At the scalar-relativistic r2SCAN level, an isolated pair of neutral Ne and Tl atoms (lowest electronic state found, relative to the separate atoms) (remark: not checked against measurements; lacks spin-orbit coupling, which matters here) shows a potential energy of interaction with the atoms 1.5 Å apart of 12.38 eV, a potential energy of interaction with the atoms 1.6 Å apart of 8.198 eV, a potential energy of interaction with the atoms 1.8 Å apart of 3.663 eV, a potential energy of interaction with the atoms 2 Å apart of 1.654 eV, a potential energy of interaction with the atoms 2.2 Å apart of 0.737 eV and a potential energy of interaction with the atoms 2.4 Å apart of 0.314 eV. At the vdW-DF2 level, ClF3 adsorbed on the clean Mo(110) surface (coverage 0.89 per nm², reacted: split into Cl (on Mo) and 3 × F (on Mo), 3 Cl-F bonds opened) shows a min. d(Cl–Mo), adsorbate Cl to surface Mo of 2.58 angstrom. At the hybrid DFT (HSE06) level, an O(i)-C(i) pair in 4H-SiC (P63mc) (4H polytype, charge +1, spin 1/2, about Cs symmetry, nucleus: Si with 4 C at 1.86 to 1.88 Å, 2.76 Å from the atom with the most spin, mean of 2 alike) (remark: the isotropic part lacks core polarization) shows an eigenvalue of A(²⁹Si) closest to zero of -86.2 MHz, an intermediate-magnitude principal value of the ²⁹Si hyperfine tensor of -86.8 MHz and a ²⁹Si HF tensor principal value A_ii (largest in magnitude) of -106 MHz. According to optB88-vdW//rev-vdW-DF2, the dissociation of adsorbed CH3CH into adsorbed CH2CH and H on Ru(10-11) (remark: not checked against measurements) has a ΔE_rxn (species adsorbed separately) of -0.19 eV. According to hybrid DFT (HSE06), a W(110)/a-HfO2/W(110) stack (interface no. 2) (remark: one small model of the interface; this method failed its lab check) has a SBH for electrons at the metal/oxide contact of 1.48 eV. At the harmonic transition-state theory on RPBE//rev-vdW-DF2 level, CoH(PF3)4* dissociation to Co(PF3)4* + H* on the CoSi(100) surface exposing both Co and Si (remark: no saddle was found on the path; the reactant is unbound in this method, so this means little) shows a log10(k_f/s⁻¹) at 200 °C of 10.2, a log10(k_f/s⁻¹) at 300 °C of 10.8 and a log10(k_f/s⁻¹) at 400 °C of 11.3. According to DFT-LDA, ZrO2 (polar orthorhombic Pca2₁) doped with Sc on 6.25% of the cation sublattice and charge-balanced by vacancies on 1.56% of O sites ((111) epitaxial film, -2% biaxial strain, alloy modeled by one Zr30Sc2O63 SQS, polarization reversal of 32 formula units along the lowest path found without constraints) (remark: not checked against measurements; its saddle is one of uniform reversal) has a ferroelectric switching energy barrier of 12.3 meV per formula unit. At the RPBE//r2SCAN+rVV10 level, the reaction Cd(CH3)* + F* → Cd vacancy + CdF(CH3)(g) at a top Cd atom (originally bonded to 7 F) on CdF2(111) (1.50 nm² cell) (remark: not checked against measurements; a state may be metastable) shows an energy change on desorption of the etch product of 0.82 eV. According to B2GP-PLYP-D3(BJ)//ωB97X-D3(BJ), the gas-phase dissociative ionization e⁻ + GeMe2(tBu) → GeMe(tBu)⁺ + CH3 + 2 e⁻ (remark: not checked against measurements) has a thermochemical threshold E_th(0 K) of 9.48 eV. According to DFT (r2SCAN), an In atom (bonded to 6 O; 3.39 Å from the defect) at interstitial H (charge -1; as a hydroxyl; nearest metals In at 2.5 Å, Zn at 2.6 Å, In at 2.6 Å, Ga at 2.8 Å and Zn at 2.8 Å) in a-InGaZnO4 model prepared by cooling at 3 K/ps (remark: not checked against measurements; a learned potential made the glass; it may ionize in a larger cell; metals trap two of the electrons, and in HSE06 such forms are almost never as stable as charge +1; without the cell's charged background, about 0.2 eV higher per unit of positive charge; with the core hole its sign may differ) has an In 1s binding energy shift without final-state effects, relative to the In average in the defect-free film of 0.02 eV and an In 1s binding energy shift without final-state effects, relative to the same atom in the absence of the defect of -0.36 eV. At the transition-state theory on HSE06-D3(BJ)//r2SCAN+rVV10 level, the reaction HexSH → C6H13S* + H* (by S-H scission, opening one of the surface's Si-N bonds; HexSH = hexanethiol) on NH2/NH-terminated amorphous Si3N4 (4.3 NH2/nm², 4.3 NH/nm²) (1.16 nm² supercell, gas pressure 10 Pa) (remark: r2SCAN+rVV10 missed its lab check on sticking probabilities; its edge-sharing tetrahedra may be unusually reactive; one patch of a glass that a learned potential made; the product can fall back, so it assumes a further step that takes 1 s; the slab has a lower form; with estimated vibrations) shows a base-10 logarithm of the per-site net rate in s⁻¹ at 150 °C, assuming no competing reactions of -4.5, a base-10 logarithm of the per-site net rate in s⁻¹ at 250 °C, assuming no competing reactions of -6.6, a base-10 logarithm of the per-site net rate in s⁻¹ at 350 °C, assuming no competing reactions of -8.0 and a base-10 logarithm of the per-site net rate in s⁻¹ at 450 °C, assuming no competing reactions of -9.0. According to r2SCAN+rVV10, Pt(MeCp)Me3 adsorbed on bare CoSi2(111), ending in a Si-Co-Si trilayer (coverage 0.91 × 10¹⁴ cm⁻², molecular state) has an adsorption-induced deformation energy of the surface of 0.06 eV, an E_def(adsorbate) of 0.35 eV, a ΔE_int of the deformed adsorbate and slab of -1.27 eV and a nonlocal dispersion contribution to the adsorption energy of -0.55 eV. According to ωB97M-V//ωB97X-D3(BJ), ion-pair production in the gas phase (e + NbCl4(NCO) → NbCl4⁺ + NCO⁻ + e) (remark: not checked against measurements) has a thermochemical threshold E_th(0 K) of 7.41 eV. According to r2SCAN+rVV10, the etch step (*O)3SiH + HF(g) + HF(g) → (*O)2SiHF + *OH + HF(g) (HF breaking the Si-O back bond, with a second HF as the proton's relay) on α-cristobalite SiO2(101) with 4.9 Si-H per nm² (1.63 nm² slab model) (remark: charges from the smooth valence density) has a net atomic charge of the reacting Si in the TS from Bader analysis of 3.10 e and a net atomic charge of the reacting O in the TS from Bader analysis of -1.56 e. At the transition-state theory on HSE06-D3(BJ)//r2SCAN+rVV10 level, the reaction [C6H6N]* + Hf(MeCp)2Me(OMe) → Me* + [C6H6N]Hf(MeCp)2(OMe) (Hf(MeCp)2Me(OMe) = methoxo(methyl)bis(methylcyclopentadienyl)hafnium) at a full inhibitor layer of aniline (bound by aniline + OH* → C6H6N* + H2O; 4.2 per nm²) on non-crystalline HfO2 with 6.7 surface OH groups per square nanometer (1.19 nm² supercell, gas pressure 10 Pa) (remark: not checked against measurements; a higher saddle may lie on the way; from a constrained structure, not a true saddle; one patch of a glass that a learned potential made; with estimated vibrations) shows a base-10 logarithm of the per-site net rate in s⁻¹ at 150 °C, assuming no competing reactions of -26.1, a base-10 logarithm of the per-site net rate in s⁻¹ at 250 °C, assuming no competing reactions of -21.9 and a base-10 logarithm of the per-site net rate in s⁻¹ at 350 °C, assuming no competing reactions of -19.1. At the r2SCAN+rVV10//rev-vdW-DF2 level, SiHI2* on Si-terminated t-MoSi2(112) (remark: the same calculation in rev-vdW-DF2 missed its lab check; some starts fell apart, so it may be short-lived) shows an E_f [HI(g)/SiH4(g)/H2(g) reference] of -2.79 eV.